When Sr2NiIrZn6 (space group R-3m, no. 166) is calculated with r²SCAN, the Sr 4d projected DOS at the Fermi level (states/eV per Sr atom) is 0.66, the Ni 3d projected DOS at the Fermi level (states/eV per Ni atom) is 0.41, the Ir 5d projected DOS at the Fermi level (states/eV per Ir atom) is 0.38 and the Zn 3d projected DOS at the Fermi level (states/eV per Zn atom) is 0.009.
We ran r²SCAN on Sr4Zn6F19 (space group I23, no. 197) and found that its Sr 4d projected DOS at the Fermi level (states/eV per Sr atom) is 0.017, its Zn 3d projected DOS at the Fermi level (states/eV per Zn atom) is 0.001 and its F 2p projected DOS at the Fermi level (states/eV per F atom) is 0.016.
When TaIrSi (space group Pnma) is calculated with r²SCAN, the Ta 5d projected DOS at the Fermi level (states/eV per Ta atom) is 0.28, the Ir 5d projected DOS at the Fermi level (states/eV per Ir atom) is 0.17 and the Si 3p projected DOS at the Fermi level (states/eV per Si atom) is 0.033.
When Ni5Pt6Ga (space group Immm, no. 71) is calculated with r²SCAN, the Ni 3d projected DOS at the Fermi level (states/eV per Ni atom) is 1.25, the Pt 5d projected DOS at the Fermi level (states/eV per Pt atom) is 0.51, the Ga 4s projected DOS at the Fermi level (states/eV per Ga atom) is 0.089 and the Ga 4p projected DOS at the Fermi level (states/eV per Ga atom) is 0.19.